HSE06 hybrid DFT predicts that substitutional bromine on the tellurium site (site 2 of 4) in Ga5AuTe8 (#5) (1 in 16) has a calculated largest eigenvalue gap in the neighborhood of the Fermi level of 0.572 eV and a calculated gap between the highest occupied and lowest unoccupied levels of 0.000 eV. r2SCAN meta-GGA predicts that substitutional calcium on the scandium site in AgScBa2O4 (#123) (1 in 4) has a ΔE_sub of 4.8 eV. r2SCAN meta-GGA predicts that Ga substituting for Si (10-fold site) in Co2AuSi4 (R-3m) (1 in 16) has a unit cell dimension a of 3.669 angstrom, a c lattice constant of 24.95 angstrom, an average bond length at the dopant site (10 nearest neighbors) of 2.558 angstrom and a ΔV_atom/V_atom of 0.576 %. PET-OMAD-S (machine-learned potential) predicts that substitutional aluminum on the zinc site in Zn2Pd8P (#123) (1 in 8) has a ΔE_sub of -1.3 eV. HISS gives ZnTi8Sb2 (0 0 1) (#12) (19.1 Å film) a WF of 3.8 eV. PET-OMat-S (machine-learned potential) gives Au2PdTi (#59) (remark: without LO-TO splitting) a highest-frequency Γ mode without LO–TO splitting of 202 cm^-1. HSE06 hybrid DFT predicts that the (100) surface of CaPt2Ga2 (P4/nmm) (4.1 Å film) (remark: doubtful: it includes the strain energy of another functional's geometry) has a γ_surf of 1.0 J m⁻². r2SCAN+D3(BJ) gives a sheet of Sn3S2Se4 (C2/m) (1 layer) a mean nearest-neighbour distance of 2.630 angstrom, a thickness d from the bottommost to the topmost atom of 3.249 angstrom, a unit cell dimension a of 3.770 angstrom and a length of lattice vector b of 19.54 angstrom. rev-vdW-DF2 predicts that RuSrGe3 (10-10) (#194) (10.6 Å film) (remark: doubtful: it includes the strain energy of another functional's geometry) has a γ_surf of 1.1 J m⁻². r2SCAN meta-GGA predicts that a neutral H interstitial in TaNb7N5 (Amm2) (26-atom cell) has a maximum atomic displacement in the host lattice of 0.062 angstrom. GGA-PBEsol predicts that Al3In2PdY3 (#189) has a c33 of 147.8 GPa, a c44 of 78.63 GPa, a Voigt-Reuss-Hill Poisson ratio ν_VRH of 0.229, a longitudinal sound speed in the polycrystalline material of 5.220 km s⁻¹, a transverse wave speed cT in a polycrystalline solid of 3.094 km s⁻¹ and a ΘD (elastic) of 367.7 K. r2SCAN+D3(BJ)-ATM gives AlAuSc (#190) a mean atomic volume of 18 Å^3/atom. PET-OMat-S (machine-learned potential) gives NiPd4Co5 (#156) a B0 of 177 GPa. r2SCAN+rVV10 gives a neutral P-on-As antisite (site 1 of 2) in Ga7PAs2Sb4 (Imm2) (28-atom cell, from the pure elements) a formation enthalpy of 0.0 eV. In experiments on Au (Fm-3m), the mean surface energy is 1.39 J/m² (at melting point). TM predicts that Au (10-10) (11.1 Å film) (remark: doubtful: it includes the strain energy of another functional's geometry) has a γ_surf of 1.4 J m⁻². PBEsol+DMFT predicts that Au substituting for Fe in Mn3FeSi4 (R3) (1 in 4) has a maximum long-time d-shell magnetic moment in the paramagnetic phase of 0.636 μ_B and a largest unscreened (instantaneous) d-shell local moment of 1.947 μ_B. r2SCAN meta-GGA gives CoZr2 (#140) an average DOS within approximately ±0.4 eV of the Fermi level of 1.023 states/eV per atom, a Hill shear modulus of 25.17 GPa, a polycrystalline Young's modulus (Hill) of 70.66 GPa, a c11 of 167.5 GPa, a c12 of 156.2 GPa and a c13 of 71.76 GPa. r2SCAN+SOC predicts that Au3RuLa4 (#25) has an average DOS within approximately ±0.4 eV of the Fermi level of 0.688 states/eV per atom. GGA-PBEsol predicts that Pt2SnSTe4Se (#8) has a B0 of 48 GPa. HSE06 hybrid DFT predicts that Ga2Sc2GeO8 (#12) has a calculated largest eigenvalue gap in the neighborhood of the Fermi level of 4.833 eV and a calculated gap between the highest occupied and lowest unoccupied levels of 4.833 eV. HSE06 hybrid DFT predicts that substitutional aluminum on the boron site in Sr2BN2F (#62) (12.5% Al) has a unit cell dimension a of 9.871 angstrom, a length of lattice vector b of 3.914 angstrom, a c lattice constant of 10.42 angstrom, an average bond length at the dopant site (2 nearest neighbors) of 1.704 angstrom and a ΔV_atom/V_atom of 2.043 %. GGA-PBEsol predicts that PdIrGe (1 0 0) (#129) (5.8 Å film) has a γ_surf of 1.7 J m⁻². r2SCAN meta-GGA predicts that a neutral zinc-site vacancy (site 1 of 2) in ordered Cd0.5Zn0.5S (#25) (24-atom cell) has an average outward relaxation of the first-neighbor shell around the defect of 0.054 angstrom and a maximum atomic displacement in the host lattice of 0.152 angstrom. r2SCAN meta-GGA predicts that a neutral nitrogen-site vacancy (next to 3 Ga, 1 In and 2 Sc) in GaInScN3 (#12) (24-atom cell, from the pure elements) has a formation enthalpy of 2.8 eV. r2SCAN+D3(BJ)-ATM gives Ga4NAs2Sb (1 0 0) (#121) (13.8 Å film) a WF of 4.9 eV. r2SCAN+SOC gives Ga5N4As (#160) an average DOS within approximately ±0.4 eV of the Fermi level of 0.079 states/eV per atom. r2SCAN meta-GGA gives substitutional copper (12-fold site) in delta-Cr (1 in 32) a ΔE_sub of 0.8 eV. SCAN+rVV10 predicts that Al4Zr4Te3Se (I4mm) (remark: doubtful: it includes the strain energy of another functional's geometry) has a mixing enthalpy with respect to P4/nmm AlZrTe and P4/nmm AlZrSe of 11.07 meV per atom. vdW-DF3-opt1 predicts that Re substituting for Pt in L12 TiPt3 (Pm-3m) (1 in 24) has an average DOS within approximately ±0.4 eV of the Fermi level of 0.511 states/eV per atom. GGA-PBEsol predicts that In3RhIr2Zr3 (#189) has a formation energy from the elements of -0.7 eV per atom. GGA-PBEsol predicts that the (110) surface of La2IrPd (Fm-3m) (5.0 Å film) has a WF of 2.7 eV. HSE06 hybrid DFT gives ordered Sn0.5Ge0.5O2 (1 1 0) (#109) (9.2 Å film) a mean nearest-neighbour distance of 1.877 angstrom, a film thickness t from the outermost nuclear positions of 8.930 angstrom and a shortest nearest-neighbor distance of 1.787 angstrom.